DFT (r2SCAN) gives tetragonal GaSc4S3 in I4/mmm a ΔHf of -1.8 eV/atom.
vdW-DF3-opt2 gives orthorhombic Re2PdO8 in C222_1 a cell volume per atom of 15 Å3/atom.
Boltzmann equation in PET-OMat, on a structure that the potential relaxed and DFT didn't predicts that monoclinic MnCu2S2 in C2 (temperature: 300) has a MLIP-BTE average phonon linewidth normalized by frequency at 300 K of 6.33 %, a proportion of lattice thermal conductivity due to interband phonon tunnelling at 300 K (Boltzmann transport, machine-learned interatomic potential) of 21.16 %, a relative weight of the four-phonon channel in the scattering of phonons that carry heat, from MLIP-based Boltzmann transport at 300 K of 16.5 % and a phonon mean free path at 50% cumulative lattice thermal conductivity at 300 K (BTE, machine-learning potential) of 18.8 nm.
PBEsol+DMFT at 600 K with no U on the anions predicts that orthorhombic PtMnO4 in P2_12_12 (double counting: following, bands: pbesol, kelvin: 600, wavelength: 633) has an Eg (paramagnetic, DMFT optics) of 0.6 eV, a 633 nm optical reflectivity within DMFT of 33 %, an absorption coefficient at a wavelength of 633 nm from dynamical mean-field theory of 19.0 per μm, an optical absorption edge of the insulator at α = 5 μm⁻¹ from dynamical mean-field theory of 1.1 eV and a DMFT solar absorptance of an insulating film 200 nm thick of 83 %.